{"compound": "single ruthenium adatom on Ta(110) whose surface layer is a quarter Au", "method": "r2SCAN+rVV10", "remark": "the added element's arrangement is assumed", "nearest-neighbour distance to Ta at the saddle point for the most facile hop [Å]": 2.27, "saddle-point height over the outermost atom of the clean surface, lowest-energy hopping path [Å]": 1.75, "q_Bader(TS), lowest-barrier hop [e]": -0.59, "absolute Hirshfeld spin moment of the adatom at the saddle point of the easiest hop [μB]": 0.00}